Calculated properties

The (010) surface of MgCdZn3Te5 (space group Cm) (4.4 Å film) was studied in DFT (PBEsol), where its valence band maximum below the vacuum level equals 5.5 eV.

Within PBEsol+D4, a rhombohedral ordered MgSe<sub>0.5</sub>Te<sub>0.5</sub>(11-20) slab (space group R-3m, rhombohedral) (8.0 Å film) is found to have a valence band maximum below the vacuum level of 4.9 eV.

The (11-20) surface of CsScMnBr6 (space group P312) (3.4 Å film) was studied in HISS, where its valence band maximum below the vacuum level equals 7.4 eV.

Within HSE12s, a 2D form of rhombohedral Br2 Cd1 (space group R-3m, rhombohedral) (1 layer) is found to have a valence band maximum below the vacuum level of 8.2 eV.

A 2D form of Cu1 Ge1 O3 was studied in BLYP, where its valence band maximum below the vacuum level equals 6.1 eV.

a tetragonal Ag2 Cl3 Na1(100) slab (space group I4/mmm, tetragonal) (7.8 Å film) was studied in AM05, where its valence band maximum below the vacuum level equals 5.2 eV.

Within BLYP, a thin (11-20)-oriented layer of F1 Ge1 Sr1 (about 8 Å thick (on the ordered crystal's own axes), with Pb for the outermost Ge) is found to have a valence band maximum below the vacuum level of 2.8 eV.

a monoclinic Br1 F2 Na1 Sn1(010) slab (space group P2<sub>1</sub>/m, monoclinic) (4.0 Å film) was studied in MVS, where its valence band maximum below the vacuum level equals 6.2 eV.

an α-V<sub>2</sub>O<sub>5</sub>(100) slab (7.1 Å film) was studied in hybrid DFT (HSE06), where its valence band maximum below the vacuum level equals 9.1 eV.

The (010) surface of AgZnInSe3 (space group Cm) (8.3 Å film) was studied in optB88-vdW, where its valence band maximum below the vacuum level equals 5.7 eV.

an orthorhombic Ba2 Bi2 Mg1(110) slab (space group Cmc2<sub>1</sub>, orthorhombic) (4.8 Å film) was studied in DFT (PBEsol), where its valence band maximum below the vacuum level equals 3.3 eV.

A (11-20) film of CaZrP2 (about 9 Å thick (on the ordered crystal's own axes)) was studied in BEEF-vdW, where its valence band maximum below the vacuum level equals 4.2 eV.

Within DFT (r2SCAN), a NaCl-type AgF(001) slab (9.8 Å film) is found to have a valence band maximum below the vacuum level of 6.4 eV.

A 2D form of monoclinic Hf3 S4 Se6 Ti2 (space group Cm, monoclinic) (2 layers) was studied in DFT (r2SCAN), where its valence band maximum below the vacuum level equals 5.8 eV.

The (010) surface of ScAgTe2O8 (space group Cmmm) (10.7 Å film) was studied in hybrid DFT (HSE06), where its valence band maximum below the vacuum level equals 6.7 eV.

an ilmenite-type ZnSiO<sub>3</sub>(11-20) slab (space group R-3, rhombohedral) (4.8 Å film) was studied in hybrid DFT (HSE06), where its valence band maximum below the vacuum level equals 8.0 eV.

a monoclinic Au1 Cs1 Se2 Te1(001) slab (space group C2/c, monoclinic) (3.6 Å film) was studied in DFT (PBEsol), where its valence band maximum below the vacuum level equals 4.9 eV.

a rhombohedral Cd3 Mg2 S4 Se1(11-20) slab (space group R3m, rhombohedral) (8.2 Å film) was studied in hybrid DFT (HSE06), where its valence band maximum below the vacuum level equals 6.6 eV.

A 2D form of orthorhombic ordered SnS<sub>0.5</sub>Se<sub>0.5</sub> (space group Pmc2<sub>1</sub>, orthorhombic) (4 layers) was studied in rev-vdW-DF2 (remark: doubtful), where its valence band maximum below the vacuum level equals 4.6 eV.

Within MS1, the (010) surface of La2ScInO6 (space group P21/c) (11.3 Å film) is found to have a valence band maximum below the vacuum level of 5.5 eV.

Within DFT (PBEsol), a monoclinic ScOF(010) slab (5.1 Å film) is found to have a valence band maximum below the vacuum level of 3.9 eV.

a tetragonal As2 Ga5 P1 Sb2(100) slab (space group I-4m2, tetragonal) (4.1 Å film) was studied in SOGGA, where its valence band maximum below the vacuum level equals 4.8 eV.

A 2D form of monoclinic Sb5 Sc1 Se3 Te6 (space group Cm, monoclinic) (2 layers) was studied in rVV10 (remark: doubtful), where its valence band maximum below the vacuum level equals 5.3 eV.

The (001) surface of GeO2 (space group C2/m) (6.0 Å film) was studied in hybrid DFT (HSE06), where its valence band maximum below the vacuum level equals 9.6 eV.